Calculated properties

DFT-r2SCAN gives Cs4W3Mo3O20 (No. 5) a net moment of 0.00 μB/atom.